Ta₄Pt₅Pd [P4/mmm] (+3% uniaxial strain along [100]) was studied in EAM (force field), where its volume per atom equals 16.3 A^3/atom.

Within HSE06 hybrid DFT, Hf4WSe5Te5 [P3m1] (remark: doubtful: it includes the strain energy of another functional's geometry) is found to have a formation energy of -0.98 eV per atom.